First-principles data

formula & space group & case & functional & remark & result \\
\hline
ZrHfO$_4$ & No. 7 & V$_{\mathrm{O}}$–La$_{\mathrm{Hf}}$, polar orthorhombic phase, Hf and Zr in alternate (001) planes, charge -2, spin 1/2, on the O site with 2 Hf and 1 Zr at a mean 2.11 Å, about C1 symmetry, nucleus: Zr with 6 O at 2.05 to 2.38 Å, 5.06 Å from the atom with the most spin & r2SCAN on HSE06 geometries & not checked against measurements & quadrupole coupling eQVzz/h of ⁹¹Zr -39.1 MHz \\
HfSiO$_4$ & No. 141 & Ni$_{\mathrm{Hf}}$, charge -2, spin 1, about C2v symmetry, nucleus: O with 1 Si at 1.61 Å, 1 Hf at 2.16 Å and 1 Ni at 2.20 Å, 2.2 Å from the atom with the most spin, mean of 2 alike & PBEsol on HSE06 geometries & the sign means little, as η is near 1 & quadrupole coupling eQVzz/h of ¹⁷O -2.60 MHz \\
a-In-Zn-O (cation ratio In:Zn = 1:2) & - & Zn atom (neighbours O at 1.95, 1.97 and 1.98 Å; H at 1.65 Å; nearest metal In at 2.87 Å; 1.64 Å from the defect) at interstitial H (charge -1; as H on metal; nearest metals Zn at 1.6 Å, In at 2.2 Å, Zn at 2.4 Å, Zn at 3.1 Å and In at 3.3 Å) & r²SCAN & not checked against measurements; a learned potential made the glass; usually not the lowest form at this charge; without the cell's charged background, about 0.2 eV higher per unit of positive charge; with the core hole its sign may differ & initial-state Zn 1s binding-energy shift (relative to its element's mean in the defect-free film) 0.01 eV; initial-state Zn 1s binding-energy shift (relative to the same atom without the defect) -0.17 eV \\
hydroxylated α-cristobalite SiO$_2$(101) (single silanols, 4.9 OH/nm²) & - & band of the antisymmetric Al-O stretch of OH bonded to Al (one mode per cell) at the reacting site before the step Al-O-H* + HfCl4 → Al-O-HfCl3* + HCl (earlier: AlMe3 monomer binds at O-H and loses Me as CH4, then H2O replaces the grafted group's Me with OH, releasing CH4 (twice)), simulation cell of 1.6 nm² & PBEsol & - & mean length of the stretching bonds 1.732 Å \\
freestanding (100)-oriented antipolar Pbca ZrO$_2$ thin film with a thickness of 6 cation layers & - & HCl adsorbed on both surfaces at 2 per 27 Å² each, indexed to lattice parameters 10.1, 5.3 and 5.1 Å & HSE06 on r2SCAN+rVV10 geometries & not checked against measurements; the bare film is only metastable & energy change from the bare film (per HCl taken up, negative if favorable) -1.611 eV \\
a-In-Zn-O (cation ratio In:Zn = 5:1) & - & O atom (bonded to 3 In and 1 Zn; 2.32 Å from the defect) at an O vacancy (charge 0; the missing O was bonded to 3 In; nearest metals In at 2.3 Å, In at 2.3 Å, In at 2.4 Å, In at 2.8 Å and In at 3.2 Å) & r²SCAN & not checked against measurements; a learned potential made the glass; with the core hole its sign may differ & initial-state O 1s binding-energy shift (relative to its element's mean in the defect-free film) 0.79 eV; initial-state O 1s binding-energy shift (relative to the same atom without the defect) -0.03 eV \\
AlH(CH$_2$CHCH$_2$)* → Al(CH$_2$CHCH$_2$)* + H* on the Al-terminated NiAl(100) surface & - & - & r2SCAN+rVV10//rev-vdW-DF2 & this method puts whole depositions too far uphill & reaction energy (each species adsorbed separately) -0.19 eV \\
amorphous multicomponent oxide with In, Ga and Zn cations in a mole ratio of 1:1:2 & - & O atom (bonded to 1 In, 1 Ga and 2 Zn; 2.59 Å from the defect) at interstitial H (charge +1; as a hydroxyl; nearest metals Zn at 2.4 Å, In at 2.6 Å, In at 2.7 Å, Zn at 2.9 Å and Zn at 3.0 Å) & LAK on r2SCAN geometries & such values missed their lab check; a learned potential made the glass & quadrupole coupling C_Q of ¹⁷O 1.81 MHz \\
layered hexagonal AlN, held flat, with Zr substituted on 6.25% of cation sites and 2.08% of cation sites left vacant for charge compensation & - & wz (0001) in-plane lattice, ε$_∥$ = -2%, 1 SQS, Al$_{44}$Zr$_3$N$_{48}$ & r2SCAN+rVV10 & not checked against measurements & lattice constant a 3.086 Å; lattice constant c 4.570 Å \\
adsorbed Mo monomer at a type-B step (triangular microfacet) on Ti(0001) & - & - & RPBE & the same calculation in r2SCAN+rVV10 missed its lab check on barriers; the adatom is metastable, as it's lower once it enters or rearranges the surface; it may sink or react before it hops & hopping barrier on the upper terrace 0.139 eV; hopping barrier along the step's foot 0.215 eV; barrier for descending the step by exchange, from its upper edge 0.037 eV; Ehrlich-Schwoebel barrier by exchange (descent saddle less terrace saddle) -0.882 eV \\
Si-Si bond rupture of Si(OH)$_2$-Si under attack by water (with help from NH$_3$) in aqueous solution, on an edge of a ten-atom cage of silicon with H caps, as on a (100) face (cluster model) & - & 1 M etchant, 3 more waters treated explicitly, associative channel & ωB97M-V/SMD//B3LYP-D4 & this method missed its lab check; the change with temperature is unreliable & Gibbs energy barrier at 80 °C (largest rise from the reactants or any minimum reached first) 59.1 kJ/mol; log10 of the Eyring rate per bond in s⁻¹ (80 °C, 1 mol/L of etchant) 4.1 \\
amorphous MgSiO$_3$ network & - & reaction Mg-O + H2 → Mg-H + H-O of one molecule with one Mg-O bond, one scissile bond of 1.91 Å picked for a low-energy TS, attacked Mg centre bearing 5 O, departing O bearing 1 Si and 2 Mg at 88° and 170° to the scissile bond & r2SCAN+rVV10 & not checked against measurements; a learned potential made the glass; other bonds change too; the search is unsure in glasses with a metal & energy of the molecule beside the bond before it reacts (relative to the free gas and the empty glass) -0.11 eV \\
amorphous multicomponent oxide with In, Ga and Zn cations in a mole ratio of 3:2:1 & - & In atom (bonded to 6 O; 3.13 Å from the defect) at interstitial H (charge -1; as a hydroxyl; nearest metals Zn at 2.4 Å, Zn at 2.6 Å, Ga at 2.7 Å, In at 2.7 Å and In at 3.0 Å) & HSE06 on r2SCAN geometries & such values missed their lab check, which had only other elements; a learned potential made the glass; metals trap two of the electrons, and in HSE06 such forms are almost never as stable as charge +1; includes a lasting rearrangement of the glass & quadrupole coupling C_Q of ¹¹⁵In 222 MHz \\
O-doped GaAlAs$_2$ (P-4m2, 1.4×10²¹ cm⁻³, 6.25% of As sites substituted) & - & ordered alloy, periodic array of neutral dopants, at the undoped r2SCAN lattice, site symmetry mm2, no spin-orbit coupling & HSE06 on r2SCAN geometries & not checked against measurements & calculated band gap of the undoped host 1.824 eV \\
clean TiC(100) & - & recoil ejection of Ti from the surface, Ti atom 0.10 Å below the topmost atom, with 5 Ti-C bonds to the surface, recoil along the outward surface normal, 0.75 nm² cell, 0 K & r2SCAN molecular dynamics & not checked against measurements; the free atom's calculated spin isn't the real one's; from the kinematics of one elastic head-on hit from behind, so not a sputtering threshold & minimum He ion energy to give the threshold recoil 55.1 eV; minimum Ne ion energy to give the threshold recoil 18.8 eV; minimum Ar ion energy to give the threshold recoil 15.8 eV; minimum Kr ion energy to give the threshold recoil 17.0 eV; minimum Xe ion energy to give the threshold recoil 20.0 eV; minimum electron energy to give the threshold recoil 271 keV \\
In vacancy near the interface of HfO$_2$ on In-terminated InAs(001) & - & 0.2 Å in from the HfO$_2$-covered, cation-terminated bottom (001) surface of InAs, interface 2, site coordinated to 2 As and 3 O & HSE06 & one site in one model; one charge is only metastable; includes a wider rearrangement of the stack; the carrier is trapped on other atoms nearby; the defect moves or rebonds away from this site; not converged with the cell's size; this method missed its lab check & transition level above valence band of InAs (+1/0) 1.39 eV; transition level below conduction band of InAs (+1/0) -1.14 eV; transition level above valence band of amorphous HfO2 (+1/0) 3.54 eV; transition level below conduction band of amorphous HfO2 (+1/0) 2.01 eV; transition level above valence band of InAs (0/-1) -0.19 eV; transition level below conduction band of InAs (0/-1) 0.43 eV \\
substitutional chlorine impurity (Cl_O) in an amorphous oxide of Ga and Zn in the atomic ratio 1:5 & - & O site originally coordinated by Ga (1.82 Å) and three Zn (1.94, 2.07 and 2.11 Å) & r²SCAN & a learned potential made the glass; not checked against measurements; one site in one model & Fermi level, counted upwards from the conduction band minimum, at which the ion takes two electrons and parts into a neutral O vacancy and a distant ion (charge +1) -0.05 eV \\
shorted capacitor with a tetragonal PbTiO$_3$ (001) ferroelectric layer (P4mm) on SrRuO$_3$(001) with SrO termination and under Ir(001) & - & 17 cation planes terminated by TiO$_2$, cubic perovskite SrRuO$_3$ and fcc Ir electrodes strained to the film, abrupt, single domain, P pointing away from the top electrode after spontaneous back-switching from the opposite direction & HSE06 band edges on the r2SCAN+rVV10 line-up & this method missed its lab check; carriers spilled into the film in r2SCAN+rVV10, so barriers and fields reflect a pinned band edge, not the interface & electron barrier (interface that the polarization points away from) 0.99 eV; electron barrier (interface that the polarization points toward) 0.17 eV; hole barrier (interface that the polarization points away from) 1.90 eV; hole barrier (interface that the polarization points toward) 2.72 eV \\
the gas-phase ion-pair formation e⁻ + TeMe(NEt2) → Te(NEt2)⁺ + CH3⁻ + e⁻ & - & - & B2GP-PLYP-D3(BJ)//ωB97X-D3(BJ) & not checked against measurements; a ground state's spin is unsure & thermochemical threshold energy at 0 K 9.24 eV \\
an O dangling bond (backed by one Si) near the interface of amorphous SiO2 on monolayer MoS2 & - & 0.5 Å into the amorphous SiO2 from interface 1 & TASK & one site in one model; includes a wider rearrangement of the stack; the same calculation in HSE06 missed its lab check & transition level above valence band of monolayer MoS2 (+1/-1) 0.46 eV \\
PbTe & No. 225 & brittle cleavage parallel to the (111) crystallographic plane, fracture surfaces ending in Te and Pb layers respectively, originally 1.89 Å apart & r²SCAN & not checked against measurements; may depend on the slab's thickness & relaxed work of separation (both faces together, in the 1×1 cell) 1.395 J/m²; rigid work of separation (both faces together, unrelaxed) 2.12 J/m²; rigid work of separation per broken bond 0.82 eV \\
TaSi$_2$ & No. 180 & In$_{\mathrm{i}}$ & optB86b-vdW on r2SCAN geometries & not checked against measurements; it pushes an atom of Si off its site & solution energy (against bulk In) 5.62 eV \\
polar orthorhombic HfO$_2$ & No. 29 & Mg$_{\mathrm{Hf}}$–Mg$_{\mathrm{Hf}}$, charge -1, spin 1/2, about C1 symmetry, nucleus: Mg with 7 O at 1.95 to 2.35 Å, part of the defect, 2.06 Å from the atom with the most spin & PBEsol on HSE06 geometries & this charge is never the stable one; the electron may be partly the host's own; the isotropic part lacks core polarization & isotropic ²⁵Mg hyperfine coupling a 0.68 MHz; axial ²⁵Mg hyperfine coupling b (A∥ = a + 2b) -0.30 MHz \\
a single Co adatom on Mg(0001) & - & - & transition-state theory on PBEsol with r2SCAN+rVV10's prefactor & the same calculation in r2SCAN+rVV10 missed its lab check on barriers; the prefactor is assumed, and may be tenfold off & rate per path of exchange with a surface atom (25 °C) 1.9e+10 s⁻¹; rate per path of exchange with a surface atom (100 °C) 5e+10 s⁻¹ \\
Ga-doped tetragonal (P42/nmc) ZrO$_2$ with Ga on 12.5% of cation sites and compensating vacancies on 3.12% of O sites & - & in-plane cell vectors of the polar phase's (111) plane scaled by +2% biaxial strain, own orientation of lowest energy, one special quasi-random Zr$_{28}$Ga$_4$O$_{62}$ cell & PBEsol & not checked against measurements; the tetragonal cell is distorted, and is tetragonal only on average & calculated band gap (counting any defect levels) 3.80 eV \\
corundum (Al$_2$O$_3$) & - & F$_{\mathrm{O}}$–Cl$_{\mathrm{O}}$, charge +1, spin 1/2, about C1 symmetry, nucleus: Al with 4 O at 1.77 to 2.01 Å and 1 Cl at 2.18 Å, 2.56 Å from the atom with the most spin & DD-PBE0 on HSE06 geometries & this charge is never the stable one & net spin on the atom (in its Voronoi cell) 0.237 electrons \\
amorphous In-Zn oxide (In:Zn = 2:1) & - & Zn atom (bonded to 5 O at 1.88 to 2.29 Å), defect-free, quenched sample 8 & r²SCAN & such values missed their lab check; a learned potential made the glass & quadrupole coupling C_Q of ⁶⁷Zn -20.2 MHz; field-gradient asymmetry η 0.50 \\
S on Si's site near the interface of SiO2 on Si0.75Ge0.25(001) strained to Si & - & at a depth of 3.9 Å in the Si$_{0.75}$Ge$_{0.25}$ from interface 1 & TASK & one site in one model; one charge is only metastable; the same calculation in HSE06 missed its lab check & transition level above valence band of Si0.75Ge0.25 (+2/+1) -0.42 eV \\
N dangling bond (backed by two Si) with S in place of the N near the interface of Si$_3$N$_4$ on the polar faces of GaN & - & interface 1, GaN (0001) (Ga face)/amorphous Si$_3$N$_4$, d = 2.7 Å into the Si$_3$N$_4$ & r²SCAN & one site in one model; not checked against measurements & passivation reaction energy (negative if exothermic) exchanging atoms with orthorhombic S8 and N2 molecules (Fermi level at mid-gap of GaN) 0.60 eV \\
crystalline SiGe (F-43m) containing 6.25 O_Si impurities per hundred Si sites (1.5×10²¹ cm⁻³) & - & ordered alloy, periodic array of neutral dopants, at the undoped r2SCAN lattice, site symmetry mm2, no spin-orbit coupling & HSE06 on r2SCAN geometries & not checked against measurements; the host is distorted throughout the cell; another form is close in energy, and other methods may prefer it; other states lie between the host-like edges & calculated change in the band gap on doping (between the host-like band edges) 0.502 eV; calculated gap between the doped cell's filled and empty bands (at the sampled k-points) 0.538 eV \\
orthorhombic Ta$_3$N$_5$ & - & Ag$_{\mathrm{Ta}}$, occupying 8f with 6 N neighbours averaging 2.09 Å, Ag at 0 eV and Ta at -1.68 eV relative to the elemental phases & r2SCAN with HSE06 band edges & not checked against measurements & formation energy with Fermi level at valence band top (charge -3) 11.50 eV; formation energy with Fermi level at valence band top (charge -4) 13.13 eV; formation energy with Fermi level in mid gap 6.97 eV \\
LiNbO3-type TaLiO$_3$ & - & Ni$_{\mathrm{Ta}}$ & r2SCAN with HSE06 band edges & less sure for a partly filled d or f shell; the host's gap is unsure; this method missed its lab check & transition level above valence band (+2/+1) 1.17 eV; transition level below conduction band (+2/+1) 4.26 eV; transition level above valence band (+1/-1) 1.33 eV; transition level below conduction band (+1/-1) 4.11 eV \\